Mg in place of one Mo atom 5.2 Å below the Mo(111) surface
functional: rev-vdW-DF2
height of Mg relative to the top atomic plane of the clean surface: -5.12 angstrom
Δr(Mg) relative to the lattice site: 0.08 angstrom
distance between Mg and the closest Mo atom: 2.72 angstrom
Bader charge of the magnesium atom: 1.47 e
maximum host-atom displacement: 0.07 angstrom